DFT results

SOGGA gives MgCu4P2 (space group C2/m) a density of states within about 0.4 eV of the Fermi level of 0.157 states/eV per atom. rVV10 predicts that Cd substituting for Pd (site 1 of 5) in Pd12CuIn3 (space group P4/mmm) (1 in 24) has a density of states within about 0.4 eV of the Fermi level of 0.778 states/eV per atom. HSE06 predicts that a neutral vacant Sb site (Va_{Sb}) in tetragonal Ba1 Pd2 Sb1 Sn1 (space group P4/nmm, no. 129) (30-site supercell) has a density of states within about 0.4 eV of the Fermi level of 0.391 states/eV per atom. HSE06 gives Sr substituting for Ca in CaMgNiGe2 (space group I-4m2) (1 in 5) a density of states within about 0.4 eV of the Fermi level of 0.348 states/eV per atom. r2SCAN+SOC predicts that a Re substitutional on Ta (Re_{Ta}) in MAX-phase Ta2GaC (substituted fraction x = 1/16) has a density of states within about 0.4 eV of the Fermi level of 0.356 states/eV per atom. rev-vdW-DF2 predicts that a neutral vacant Te site (Va_{Te}) (next to 1 Mo and 2 Ta) in monoclinic Mo3 Se6 Ta1 Te2 (space group Cm, no. 8) (24-site supercell) (remark: doubtful: the average over energy may be far from the value at the Fermi level itself, and can even change the other way) has a density of states within about 0.4 eV of the Fermi level of 0.205 states/eV per atom. rev-vdW-DF2 predicts that a neutral vacant Hf site (Va_{Hf}) in trigonal Hf1 Te2 (space group P-3m1, no. 164) (biaxially strained by -2.4% in the (0001) plane, cell of 27 atoms) (remark: doubtful) has a density of states within about 0.4 eV of the Fermi level of 0.422 states/eV per atom. SG4 predicts that a neutral C interstitial in Sc4Ni5Zn (space group P4/mmm) (40-atom cell) (remark: doubtful: the cells may differ in a second way, such as a distortion that only some of them made, so their differences needn't come from the stated change) has a density of states within about 0.4 eV of the Fermi level of 0.597 states/eV per atom. GFN1-xTB (tight binding) predicts that a two-dimensional crystal of Nb1 S5 Te1 W2 has a density of states within about 0.4 eV of the Fermi level of 0.507 states/eV per atom. HSE06 predicts that Zr substituting for La in La2NiCuGe2 (space group P-6m2) (1 in 8) has a density of states within about 0.4 eV of the Fermi level of 0.431 states/eV per atom. HSE12 predicts that monoclinic Nb8 Ta3 (space group C2/m, no. 12) has a density of states within about 0.4 eV of the Fermi level of 1.085 states/eV per atom. HSE06 predicts that Hf substituting for Y in YSc2Al (space group P4/mmm) (1 in 8) has a density of states within about 0.4 eV of the Fermi level of 1.009 states/eV per atom. r2SCAN gives monoclinic La2 Pt1 Si1 (space group P2_1/m, no. 11) a density of states within about 0.4 eV of the Fermi level of 0.711 states/eV per atom, a shear modulus (Hill average) of 22.29 GPa, a Young's modulus (Hill average) of 60.33 GPa, a highest zone-centre vibration of the computed cell of 232.3 cm⁻¹, a Poisson's ratio (Hill average) of 0.353 and a longitudinal speed of sound in a polycrystal of 3.513 km/s. r2SCAN gives a Ge substitutional on Ga (Ge_{Ga}) (14-fold site) in tetragonal Ga3 Nb1 Ti4 (space group I4/mmm, no. 139) (substituted fraction x = 1/12) a density of states within about 0.4 eV of the Fermi level of 0.593 states/eV per atom. r2SCAN predicts that a B substitutional on C (B_{C}) in rhombohedral C1 In1 Zr6 (space group R-3, no. 148) (substituted fraction x = 1/4) (remark: doubtful: the average over energy may be far from the value at the Fermi level itself, and can even change the other way) has a density of states within about 0.4 eV of the Fermi level of 0.889 states/eV per atom. r2SCAN+SOC predicts that Lu substituting for Y (next to 1 Sc, 8 Y and 4 Zn) in Y2ScZn (space group P4mm) (1 in 16) has a density of states within about 0.4 eV of the Fermi level of 1.164 states/eV per atom.